Calculated properties

tantalum monophosphide (I4_1md, #109), +1.6% uniaxial strain along [110] | PET-OMAD-S (machine-learned potential) | strain energy per atom: 4.632 meV/atom | axial stress under uniaxial loading (tensile positive): 5.841 GPa
Nb2FeNi9 (P4/mmm, #123) | DFT (PBEsol) | lowest zone-center optical phonon frequency (negative if imaginary): 103.2 cm^-1